First-principles data

Task: estimate the LAK on r2SCAN geometries result for an O atom (bonded to 2 In and 2 Ga; to 2 In and 1 Ga without the defect; 2.80 Å from the defect) at interstitial H (charge -1; as H on metal; nearest metals Zn at 1.8 Å, In at 1.9 Å, Zn at 2.7 Å, Ga at 2.7 Å and In at 2.8 Å) in underdense amorphous InGaZnO4 of density 5.24 g/cm³ (remark: such values missed their lab check; a learned potential made the glass; usually not the lowest form at this charge; includes a lasting rearrangement of the glass).
Answer: ¹⁷O C_Q 4.66 MHz